Computed values

DFT-PBEsol predicts that trigonal RuCo (10-10) (P-3m1, no. 164) (6.9 Å thick film) (remark: doubtful: it includes the strain energy of another functional's geometry) has a surface formation energy of 3.0 J/m². MACE-MPA-0 (machine-learned potential) predicts that monoclinic TiNbGe2Si2 (100) (C2, no. 5) (6.4 Å thick film) has a surface formation energy of 1.7 J/m².